DFT results

Calculations on the gas-phase dissociation MoOBr2⁻ → MoOBr⁻ + Br with ωB97M-V//ωB97X-D3(BJ) (remark: not checked against measurements; a ground state's spin is unsure) yield a 0 K dissociation energy of 4.47 eV. With ωB97M-V//ωB97X-D3(BJ), we obtain for the gas-phase dissociation CH2tBu⁻ → CH3C(CH)(CH3)2⁻ + H (parent molecule: neopentyl radical) (remark: not checked against measurements) a 0 K dissociation energy of 4.06 eV. With ωB97M-V//ωB97X-D3(BJ), we obtain for the gas-phase dissociation ZrCl2(NEt2)⁻ → ZrCl(NEt2)⁻ + Cl (remark: not checked against measurements) a 0 K dissociation energy of 5.40 eV. Calculations on the gas-phase dissociation TiCl3(NHMe)⁺ → TiCl2(NHMe)⁺ + Cl with ωB97M-V//ωB97X-D3(BJ) (remark: not checked against measurements; the ion is at best metastable) yield a 0 K dissociation energy of 2.68 eV. With ωB97M-V//ωB97X-D3(BJ), we obtain for the gas-phase dissociation MoO2Cl(OMe)⁻ → MoOCl(OMe) + O⁻ (remark: not checked against measurements; unsure, as CCSD(T) disagrees) a 0 K dissociation energy of 6.64 eV. With ωB97M-V//ωB97X-D3(BJ), we obtain for the dissociation of TaFCl⁻ into TaCl and F⁻ in the gas phase (remark: not checked against measurements; includes a large, rough spin-orbit shift; a ground state's spin is unsure) a 0 K dissociation energy of 4.72 eV. Calculations on the gas-phase dissociation GaMe2(NHtBu)⁺ → GaMe(NHtBu)⁺ + CH3 with ωB97M-V//ωB97X-D3(BJ) (remark: not checked against measurements) yield a 0 K dissociation energy of 1.42 eV. Calculations on the gas-phase dissociation Ru(EtCp)Me(CO)⁺ → Ru(EtCp)Me + CO⁺ with ωB97M-V//ωB97X-D3(BJ) (remark: not checked against measurements) yield a 0 K dissociation energy of 8.93 eV.